Al5Ta3 in Pmmm, neutral Al vacancy (VAl) (site 2 of 4), 32-atom supercell, Al-rich conditions by DFT-PBE => defect formation energy 1.47 eV
Se in P3121, neutral Se interstitial, 27-atom cell, from the pure elements by PBE+D3(BJ) (remark: doubtful: it includes the strain energy of another functional's geometry) => defect formation energy 2.10 eV
PtSe4Ti in P-3m1, neutral Se vacancy (VSe) (site 2 of 4), 36-atom simulation cell, with respect to the elemental phases by PET-OMAD-S (machine-learned potential) (remark: doubtful: it includes the strain energy of another functional's geometry) => defect formation energy 1.79 eV
Br3CsIK3 in Pm-3m, neutral K vacancy (VK), 32-atom simulation cell, with respect to the elemental phases by PW91 (remark: doubtful: it includes the strain energy of another functional's geometry) => defect formation energy 4.39 eV
ilmenite-type GeMgO3 in R-3, neutral Mg vacancy (VMg), 40-atom simulation cell, with respect to the elemental phases by LAK (remark: doubtful: it includes the strain energy of another functional's geometry) => defect formation energy 9.78 eV
InGaPAs in P1, neutral P vacancy (site 1 of 3), 24-atom cell, from the pure elements by r2SCAN+D3(BJ) (remark: doubtful: it includes the strain energy of another functional's geometry) => defect formation energy 2.92 eV
Si2CGe in P3m1, neutral C-on-Ge antisite (site 1 of 2), 32-atom cell, from the pure elements by MS2 (remark: doubtful: it includes the strain energy of another functional's geometry) => defect formation energy -0.95 eV
Mg5Au in R32, neutral Au-on-Mg antisite (next to 3 Au and 9 Mg), 24-atom cell, Mg-rich by DFT-r2SCAN => defect formation energy 0.10 eV